formula  space group  case  theory  remark  γ$_{surf}$ [J/m²]
LiCaYMgS$_{4}$  No. 10  (10-1)-oriented surface  r2SCAN+rVV10  -  0.63
Cu$_{16}$Sb$_{2}$Si$_{7}$Se$_{23}$  No. 1  (001)-oriented surface  r2SCAN meta-GGA  may be polar  0.33
ScMo3B8  Fmmm  (011) surface  r2SCAN meta-GGA  -  2.21
Mn$_{2}$CrSbO$_{6}$  No. 14  (101)-oriented surface  r2SCAN+U  -  1.22
As$_{2}$Se$_{3}$ (arsenic selenide)  No. 12  (40-1)-oriented surface  r2SCAN+rVV10  -  0.28
Li$_{7}$TlAg$_{32}$F$_{40}$  No. 1  (100)-oriented surface  r2SCAN meta-GGA  -  0.47
Ti$_{2}$Nb$_{4}$N$_{3}$I$_{2}$Cl$_{4}$  No. 12  (001)-oriented surface  r2SCAN+D4  -  0.10
Sr4Mg2Sb2S3  P-3m1  (01-13) surface  r2SCAN+rVV10  -  0.52
Sr3SnSeS3  Pm-3m  (210) surface  r2SCAN meta-GGA  -  0.54
SmMnSi$_{2}$  No. 63  (010)-oriented surface  r2SCAN meta-GGA  -  1.33
NaBaHfSbO6  P4/nmm  (110) surface  r2SCAN meta-GGA  -  1.30
Ru₂PrSi₂ (001)  I4/mmm  -  r2SCAN meta-GGA  -  1.47
Nb$_{3}$Co$_{3}$CuInSn$_{2}$  No. 44  (110)-oriented surface, spin-paired calculation  r2SCAN meta-GGA  -  2.04
BeAl2SiN4  Pc  (110) surface  r2SCAN meta-GGA  may be polar  2.38
In$_{5}$Te  No. 8  (11-2)-oriented surface  r2SCAN meta-GGA  -  0.34
Cu$_{3}$Ga$_{3}$Te$_{4}$Se$_{2}$  No. 5  (40-1)-oriented surface  r2SCAN+rVV10  -  0.56
Fe$_{2}$Ti$_{2}$TeSe  No. 115  (100)-oriented surface, spin-paired calculation  r2SCAN+rVV10  may be polar  1.83
La2Ti3O9  Cm  (201) surface  r2SCAN meta-GGA  -  1.14
LuIr2Ge2  P4/nmm  (113) surface  r2SCAN meta-GGA  -  1.46
SrLu$_{2}$Ga$_{2}$OS$_{6}$  No. 149  (10-11)-oriented surface  r2SCAN+rVV10  may be polar  0.75
LiLa7Ta7IO32  P1  (100) surface  r2SCAN meta-GGA  -  0.82
Mo$_{3}$Si$_{4}$  No. 139  (112)-oriented surface  r2SCAN meta-GGA  -  2.42
D022 VAl3  I4/mmm  (112) surface  r2SCAN+rVV10  -  1.90
BaPd$_{2}$Sn  No. 62  (001)-oriented surface  r2SCAN meta-GGA  -  0.68